Simulation summary

At the PBEsol ΔSCF on r2SCAN+rVV10 geometries level, a C atom (in C10H10O3Sc; bonded to H, 2 C and Sc; C-C 1.47 to 1.52 Å, C-Sc 2.31 Å) of the adsorbed product of the step O-Sc(C5H5)2* + O3 → O-Sc(C5H5)(C5H5O3)* (earlier: ScCp3 binds at O-H and loses Cp as CpH) on OH-terminated α-cristobalite SiO2(101) bearing 4.9 single Si–OH groups per square nanometer (θ = 0.61 nm⁻²) (remark: its lab check passed, but had no case like this; the product may have lower forms) shows an EB(C 1s) (adsorbate-free surface E_vac = 0, calibrated to one experimental line) of 289.11 eV.
At the RPBE ΔSCF on r2SCAN+rVV10 geometries level, a C atom (in C13H17HfO; bonded to H, 2 C and Hf; one of 8 alike) of reacted Hf(MeCp)2Me(OMe) (split into C13H17HfO (on O) and CH3 (on Ru)) on O(2×2)/Ru(0001) surface with hcp-site O at 1/4 ML coverage (θ = 0.57 nm⁻²) (remark: its lab check passed, but had no case like this; other products may be lower; a charge-transfer final state, so the main line may lie higher) shows a C 1s core-level binding energy relative to EF (calibrated against one experimental peak) of 284.60 eV.
At the r2SCAN ΔSCF on r2SCAN+rVV10 geometries level, a C atom (bonded to H and 2 C; one of 3 alike) of intact adsorbed phenol on pristine p(2×2)-reconstructed Si(100) with buckled dimers (θ = 0.85 nm⁻²) shows an EB(C 1s) (adsorbate-free surface E_vac = 0, calibrated to one experimental line) of 289.14 eV.
At the HSE06 ΔSCF on r2SCAN+rVV10 geometries level, a C atom (bonded to 3 H and C; 3.3 Å above the adsorbate-free surface's top heavy atom) of intact adsorbed acetylacetone (enol) on α-Al2O3 with a hydroxylated (1-102) facet carrying terminal OH at 4.1 nm⁻² and bridged OH at 4.1 nm⁻² (θ = 0.82 nm⁻²) (remark: at best metastable, as a reacted form is lower) shows an EB(C 1s) (adsorbate-free surface E_vac = 0, calibrated to one experimental line) of 291.00 eV.
According to HSE06 ΔSCF on r2SCAN+rVV10 geometries, a C atom (in C2H6In; bonded to 3 H and In; one of 2 alike) of the adsorbed product of the step InMe3 → InMe2* + Me* on clean rutile-TiO2(110) slab (θ = 0.87 nm⁻²) (remark: its lab check passed, but had no case like this; the product may have lower forms) has an EB(C 1s) (adsorbate-free surface E_vac = 0, calibrated to one experimental line) of 289.63 eV.
At the PBEsol ΔSCF on r2SCAN+rVV10 geometries level, a C atom (in C5H16NSi, which has no bond to the surface; bonded to 3 H and N; one of 2 alike) of reacted SiMe3(NMe2) (turned into C5H16NSi (with H from the slab, with no bond to the surface)) on zinc-blende ZnS(110) with one H2S per top-layer Zn, one third dissociated to SH + H (θ = 0.82 nm⁻²) (remark: its lab check passed, but had no case like this; the surface is metastable, as it has a lower form; other products may be lower) shows an EB(C 1s) (adsorbate-free surface E_vac = 0, calibrated to one experimental line) of 291.57 eV.
According to PBEsol ΔSCF on r2SCAN+rVV10 geometries, a C atom (bonded to H, C and N; one of 2 alike) of intact adsorbed 1,3-dimethylimidazol-2-ylidene on monoclinic ZrO2(-111) hydroxylated to 4.5 bridged OH groups/nm² (θ = 0.75 nm⁻²) (remark: its lab check passed, but had no case like this; a bond of the surface opens) has an EB(C 1s) (adsorbate-free surface E_vac = 0, calibrated to one experimental line) of 290.91 eV.
According to PBEsol ΔSCF on r2SCAN+rVV10 geometries, a surface C atom (bonded to 3 Si, and to C of the adsorbate; level with the adsorbate-free surface's top heavy atom) beside reacted acetic acid (split into C2H3O2 (on C and Si) and H (on C)) on bare 4H-SiC(11-20) (coverage 0.93 per nm²) (remark: other products may be lower) has an EB(C 1s) (adsorbate-free surface E_vac = 0, calibrated to one experimental line) of 289.26 eV and a C 1s BE shift from the substrate signal of 1.16 eV.
At the HSE06 ΔSCF on r2SCAN+rVV10 geometries level, a C atom (bonded to 3 C) of intact adsorbed Pt(MeCp)Me3 on pristine (0001) facet of β-phase Si3N4 (θ = 0.67 nm⁻²) (remark: its lab check passed, but had no case like this; the surface is metastable, as it has a lower form; partly dissociated, with a bond stretched by over 18%; at best metastable, as a reacted form is lower) shows an EB(C 1s) (adsorbate-free surface E_vac = 0, calibrated to one experimental line) of 290.71 eV.
At the r2SCAN ΔSCF on r2SCAN+rVV10 geometries level, a C atom (bonded to H and 2 C, and to Ni of the surface) of adsorbed MgCp2 (with a ligand detached from its metal) on bare NiAl(110) surface (θ = 1.08 nm⁻²) (remark: its lab check passed, but had no case like this; partly dissociated, with a bond stretched by over 18%) shows a C 1s core-level binding energy relative to EF (calibrated against one experimental peak) of 284.01 eV.
According to PBEsol ΔSCF on r2SCAN+rVV10 geometries, a C atom (in a molecule with no bond to the surface; bonded to 3 H and C; one of 3 alike) of intact adsorbed NEt3 on bare Cu(111) slab (θ = 1.14 nm⁻²) (remark: its lab check passed, but had no case like this; the hole is probably overscreened in this small cell; a charge-transfer final state, so the main line may lie higher) has a C 1s core-level binding energy relative to EF (calibrated against one experimental peak) of 284.87 eV.
At the r2SCAN ΔSCF on r2SCAN+rVV10 geometries level, a C atom (in CH3O; bonded to 3 H and O) of reacted MeOH (split into CH3O (on Ti) and H (on Ti)) on bare Ti(0001) slab (θ = 0.84 nm⁻²) (remark: its lab check passed, but had no case like this; other products may be lower) shows a C 1s core-level binding energy relative to EF (calibrated against one experimental peak) of 286.45 eV.
According to PBEsol ΔSCF on r2SCAN+rVV10 geometries, a C atom (bonded to H and 2 C, and to Ta of the surface; C-C 1.45 to 1.46 Å, C-surface Ta 2.36 Å; one of 2 alike) of intact adsorbed CoCp2 on clean (100) facet of the cubic polymorph of TaN (distorted structure) (θ = 0.65 nm⁻²) (remark: its lab check passed, but had no case like this; the thin slab distorts; the surface is metastable, as it has a lower form; partly dissociated, with a bond stretched by over 18%; the slab is probably too thin, so it may be 0.4 eV off) has a C 1s core-level binding energy relative to EF (calibrated against one experimental peak) of 284.13 eV.
According to PBEsol ΔSCF on r2SCAN+rVV10 geometries, a C atom (in C9H23HfN3; bonded to 3 H and N; one of 3 alike) of the adsorbed product of the step O-Hf(NEtMe)3* + O → O-Hf(NEtMe)2(NMeCHMe)* + OH (earlier: Hf(NEtMe)4 binds at O-H and loses NEtMe as HNEtMe) on hydroxylated m-HfO2(-111) with terminal and bridging OH coverages of 2.3 and 2.3 nm⁻² (θ = 0.76 nm⁻²) (remark: its lab check passed, but had no case like this; the product may have lower forms) has an EB(C 1s) (adsorbate-free surface E_vac = 0, calibrated to one experimental line) of 290.16 eV.
According to r2SCAN ΔSCF, a C atom (bonded to 6 Ti at 2.02 to 2.15 Å; 3.0 Å from the defect's centre; 2.1 Å into the electrode from the electrode's other outer plane) at interstitial F (4.1 Å into the electrode from the electrode's outer plane) in a stack of Ti3AlC(001)/m-HfO2(001)/Ti3AlC(001) stack (remark: atoms' shifts narrowly missed their lab check; one small model of the interface; the stack's own moments are left out) has a C 1s BE (vs. EF, calibrated to one measured line) of 282.04 eV and a C 1s core-level shift relative to the mean binding energy inside the defect-free electrode of 0.06 eV.
According to RPBE ΔSCF on r2SCAN+rVV10 geometries, a C atom (bonded to 3 H and C; C-C 1.52 Å; one of 2 alike) of intact adsorbed tBuNH2 on p(2×2)-O/Ir(111) (0.25 ML, fcc hollow) (θ = 0.98 nm⁻²) (remark: its lab check passed, but had no case like this) has a C 1s core-level binding energy relative to EF (calibrated against one experimental peak) of 284.41 eV.